Simulation summary

compound & symmetry & theory & shortest distance from Ga to its first shell of neighbours [Å] & longest distance from Ga to its first shell of neighbours [Å] \\
\hline
Ga4Te3Se & Pm & r²SCAN+D3(BJ) & 2.425 & 2.683 \\